Calculated properties

Formula & Symmetry & System & Theory & Result \\
\hline
MgZr3C2 & P63/mmc & - & r2SCAN+D3(BJ)-ATM & DOS within ~0.4 eV of E$_F$ 0.515 states/eV per atom \\
monoclinic CaPd$_6$In$_6$ & C2/m & $\mathrm{V_{In}}$[0] center (14-fold site), 26-atom supercell & BEEF-vdW & DOS within ~0.4 eV of E$_F$ 0.471 states/eV per atom \\
cubic TaNiCuZn & F$\bar{4}$3m & $\mathrm{Au_{Zn}}$ center, 1 out of 8 & PBEsol & DOS within ~0.4 eV of E$_F$ 0.486 states/eV per atom \\
triclinic Ba$_4$SbAs$_3$ & P1 & - & PBEsol & DOS within ~0.4 eV of E$_F$ 0.268 states/eV per atom; energy of mixing ΔE$_{mix}$ (reference states: BaSb and BaAs, both in space group C2/m) 17.57 meV/atom \\